DFT results

formula; symmetry; system; theory; remark; result
Cu2NiF5; No. 63; -; r2SCAN+U; -; "root mean square displacement (RMSD) of F along the crystallographic a axis at 298 K 0.139 Å; root-mean-square displacement of fluorine atoms along b at 298 K 0.141 Å; F c-axis RMS displacement at 298 K 0.131 Å"
Li2CuSb; No. 216; calculated at 300 K; r2SCAN meta-GGA; -; "frequency at 50% cumulative lattice thermal conductivity for 100 nm grains 67 cm-1; frequency at 90% cumulative lattice thermal conductivity for 100 nm grains 100 cm-1"
Sr2Co(BO3)2; No. 12; calculated at 600 K; r2SCAN+U; -; "phonon thermal conductivity (κ_ph) 2.0 W/m·K; lattice thermal conductivity without isotope scattering 2.1 W/m·K; phonon thermal conductivity κ_ph in grains of size 100 nm 1.8 W/m·K; lattice thermal diffusivity 0.65 mm²/s; C_V per unit volume 3.16 MJ/(m³ K); heat-capacity-weighted anharmonic linewidth-to-frequency ratio in percent 4.8"
Sr3US6; No. 167; calculated at 600 K; r2SCAN+rVV10; -; "frequency at 50% cumulative lattice thermal conductivity for 100 nm grains 43 cm-1; frequency at 90% cumulative lattice thermal conductivity for 100 nm grains 289 cm-1"
BaSm2O4; No. 62; -; r2SCAN meta-GGA; -; "largest phonon frequency in the Brillouin zone 574 cm-1; highest LO phonon frequency at Γ 574 cm-1; ⟨ω_ph⟩ 253 cm-1; Debye temp. (from avg. phonon frequency) 484 K; largest phonon band gap 32 cm-1; ZPE 47.0 meV per atom"
LaRu2PN; No. 63; -; r2SCAN meta-GGA; -; ρ(300 K) 68.0 μΩ-cm
MgNb2O6; No. 14; calculated at 600 K; r2SCAN meta-GGA; -; "phononic part of the thermal conductivity for heat flow along the crystallographic a axis 3.3 W/m·K; κ_L along b 2.4 W/m·K; κ_ph ∥ c 2.9 W/m·K"
K2P2O5F2; No. 15; -; r2SCAN meta-GGA; -; "Frohlich constant for electrons 3.70; binding energy of the electron polaron 162 meV; electron effective mass including polaronic renormalisation 1.3 m0; dimensionless Fröhlich hole–phonon coupling constant 19.6; effective LO phonon energy ħω_LO 42 meV"
K3YSi2O7; P63/mmc; -; r2SCAN meta-GGA; has imaginary modes; "ion-clamped dielectric constant 2.61; refractive index 1.61; birefringence 0.011; optical reflectivity at photon energies below E_g 0.055; electronic contribution to the polarizability 17.0 Å³ per formula unit; maximum polar LO phonon wavenumber 1107 cm-1"
BaFeF5; No. 14; calculated at 300 K; r2SCAN+U; -; "100 × F_cubic/F_harmonic at classical thermal displacements 20; % of heat-carrying phonon scattering from 4ph processes 17; coherence contribution to lattice thermal conductivity in percent 37"
TiRuIrIn; No. 216; -; HSE06 + SOC; -; "intrinsic carrier concentration n_i at T = 300 K 3.4e+17 cm⁻³; intrinsic carrier concentration n_i at T = 600 K 1e+19 cm⁻³; intrinsic carrier concentration n_i at T = 900 K 4.1e+19 cm⁻³"
orthorhombic SiAs2; Pbam; -; r2SCAN+rVV10; -; NN Si–As separation 2.36 Å